{"formula": "HfTiNbPd", "sg": "Cmm2", "xc": "optPBE-vdW", "atomic volume [Å3/atom]": 18}
{"formula": "ordered SnS0.25Se0.75", "sg": "R-3m, #166", "case": "-3.6% [1-100] uniaxial strain", "xc": "r²SCAN", "remark": "without LO-TO splitting", "highest-frequency Γ mode without LO–TO splitting [cm⁻¹]": 203}
{"formula": "Zr2Se", "sg": "P63/mmc", "case": "+0.5% biaxial strain in the (11-20) plane", "xc": "TM", "density of states N(E) averaged over approximately EF ± 0.2 eV [states/eV per atom]": 0.538, "E_strained − E_unstrained [meV atom⁻¹]": 0.736, "mean biaxial stress (tension positive) [GPa]": 1.067}
{"formula": "ordered Mg0.4Hg0.6S0.8Se0.2", "sg": "R3m, #160", "xc": "HSE06", "atomic volume [Å3/atom]": 25}
{"formula": "MgB2SiO6", "sg": "R-3, #148", "xc": "RPA@r2SCAN", "formation enthalpy [eV atom⁻¹]": -2.8}
{"formula": "ordered Cd0.8Zn0.2S0.8Se0.2", "sg": "R3m, #160", "case": "under biaxial strain of +1.2% in the (0001) plane", "xc": "Stillinger-Weber (force field)", "atomic volume [Å3/atom]": 25}
{"formula": "Mg6S2Te3Se", "sg": "Cm, #8", "xc": "PBEsol", "Mg-site bond length averaged over the 4 nearest neighbours [Å]": 2.644}
{"formula": "MoCdInF6", "sg": "P312", "xc": "vdW-DF-cx", "atomic volume [Å3/atom]": 18}